DFT results

Calculations on an S atom (bonded to 2 O, and to Ti of the surface) of intact adsorbed SO2 on clean (100) surface of TiN (coverage 0.86 per nm²) with r2SCAN ΔSCF on r2SCAN+rVV10 geometries (remark: its lab check passed, but had no case like this) yield a S 2p3/2 BE (vs. EF, one-point calibration to experiment) of 164.60 eV. Calculations on an S atom (in a molecule with no bond to the surface; bonded to 3 O and C; accepting an H bond from O) of intact adsorbed MeSO3H on Si(100)-(2×1), with one OH and one H on each dimer, and every OH on the same side of the row (coverage 0.85 per nm²) with HSE06 ΔSCF on r2SCAN+rVV10 geometries (remark: its lab check passed, but had no case like this; the surface is metastable, as it has a lower form; at best metastable, as a reacted form is lower) yield a S 2p3/2 binding energy (referenced to the vacuum level of the adsorbate-free surface, calibrated to one measured line) of 173.77 eV. With HSE06 ΔSCF, we obtain for an added S atom (bonded to 1 O at 1.64 Å, 1 In at 2.69 Å and 2 Hf at 2.71 to 2.74 Å; 2.6 Å into the amorphous HfO2 from the interface) at an O vacancy with added S (charge +2; 2.6 Å into the amorphous HfO2 from the interface) in a stack of amorphous HfO2 on amorphous In2O3 (remark: atoms' shifts narrowly missed their lab check; one small model of the interface; includes a wider rearrangement of the stack) a S 2p3/2 core-level binding energy referenced to the a-In2O3 VBM (calibrated against one experimental line) of 161.01 eV. With PBEsol ΔSCF on r2SCAN+rVV10 geometries, we obtain for a surface S atom (bonded to H and Zn; accepting an H bond from N, donating an H bond to S; level with the adsorbate-free surface's top heavy atom) beside reacted SiMe3(NMe2) (turned into C5H16NSi (with H from the slab, with no bond to the surface)) on zinc-blende ZnS(110), with one H2S for each top Zn, a third of them split into SH and H (coverage 0.82 per nm²) (remark: its lab check passed, but had no case like this; the surface is metastable, as it has a lower form; other products may be lower) a S 2p3/2 binding energy (referenced to the vacuum level of the adsorbate-free surface, calibrated to one measured line) of 166.60 eV and a S 2p3/2 core-level shift with respect to the substrate line of 0.13 eV. With PBEsol ΔSCF on r2SCAN+rVV10 geometries, we obtain for an S atom (bonded to H and C, and to Ga of the surface) of intact adsorbed EtSH on bare In0.5Ga0.5As(110) (coverage 0.69 per nm²) (remark: its lab check passed, but had no case like this; the alloy is an ordered stand-in) a S 2p3/2 binding energy (referenced to the vacuum level of the adsorbate-free surface, calibrated to one measured line) of 168.41 eV. Calculations on an S atom (bonded to 2 C, and to Hf of the surface) of intact adsorbed thiophene on clean (-111) face of HfO2 in the monoclinic phase (coverage 0.76 per nm²) with HSE06 ΔSCF on r2SCAN+rVV10 geometries (remark: its lab check passed, but had no case like this) yield a S 2p3/2 binding energy (referenced to the vacuum level of the adsorbate-free surface, calibrated to one measured line) of 169.76 eV.